Simulation summary

MgIn2 (C2/c), (001) surface, 6.9 Å film; PBEsol (remark: doubtful); electron work function: 3.99 eV
BaMg₂FeH₈ (P-3m1), neutral point defect V_H (1-fold site), 36 atoms/cell; PBEsol; total spin moment per cell: 1 μ_B; largest single-site spin moment (m_max): 0.369 μ_B
Ba₂IrO₆ (P6₃mc), point defect Fe_Ir, 1 out of 4; r2SCAN; electronic DOS in a window of about ±0.4 eV centered on the Fermi energy: 0.503 states/eV per atom; spin polarization near EF: -6.87 %; total spin moment per cell: 6.897 μ_B; largest single-site spin moment (m_max): 2.193 μ_B
Ba₃Ga₄Si₂ (C2/m); MS-PBEl; calculated bandgap energy: 0.00 eV
La₃ScLu₄S₁₂ (Pm); r2SCAN; volumetric mass density: 5.434 g cm⁻³; mean distance to the closest neighbouring atom: 2.663 angstrom; cell parameter a: 6.627 angstrom; cell length b: 9.855 angstrom; cell length c: 7.235 angstrom; cell angle beta (conventional cell): 90.67 degrees
Ra₂ZnTeO₆ (Fm-3m), point defect Ga_Zn, 1 out of 4; HSE06 (remark: doubtful: it includes the strain energy of another functional's geometry); substitutional energy: 0.34 eV
ScTi₂InC (P4/mmm), neutral point defect Cᵢ, 30 atoms/cell; r2SCAN; electronic DOS in a window of about ±0.4 eV centered on the Fermi energy: 0.574 states/eV per atom
W₃MoGeSi₇ (Imm2), neutral point defect W_Si (site 1 of 5), 36-atom cell, chemical potentials of the pure elements; PET-OMat-S (machine-learned potential); defect formation energy: 2.81 eV